Q: What does r2SCAN meta-GGA give for Cu1 La1 Y1 Zn1 (F-43m)?
A: The electrons per atom (filled shells, Cu 3d) is 9.7, the band centre from the Fermi level (filled shells, Cu 3d) is -2.97 eV, the electrons per atom (filled shells, Zn 3d) is 9.9 and the band centre from the Fermi level (filled shells, Zn 3d) is -7.29 eV.

Q: What does r2SCAN meta-GGA give for Au6 Cu6 La1 (Immm)?
A: The electrons per atom (filled shells, La 5d) is 2.3, the band centre from the Fermi level (filled shells, La 5d) is -3.62 eV, the electrons per atom (filled shells, La 4f) is 0.2, the band centre from the Fermi level (filled shells, La 4f) is -2.89 eV, the electrons per atom (filled shells, Cu 3d) is 9.8 and the band centre from the Fermi level (filled shells, Cu 3d) is -2.71 eV.

Q: What does r2SCAN+U give for Cu1 Ni3 O4 (Cmmm)?
A: The electrons per atom (filled shells, Cu 3d) is 9.3, the band centre from the valence band top (filled shells, Cu 3d) is -4.21 eV, the electrons per atom (filled shells, Ni 3d) is 8.2, the band centre from the valence band top (filled shells, Ni 3d) is -3.58 eV, the electrons per atom (filled shells, O 2p) is 5.2 and the band centre from the valence band top (filled shells, O 2p) is -4.11 eV.

Q: What does r2SCAN meta-GGA give for Bi1 Ge1 Pt1 (P213)?
A: The electrons per atom (filled shells, Pt 5d) is 9.0, the band centre from the Fermi level (filled shells, Pt 5d) is -3.71 eV, the electrons per atom (filled shells, Ge 4s) is 1.6, the band centre from the Fermi level (filled shells, Ge 4s) is -8.37 eV, the electrons per atom (filled shells, Ge 4p) is 2.6 and the band centre from the Fermi level (filled shells, Ge 4p) is -3.31 eV.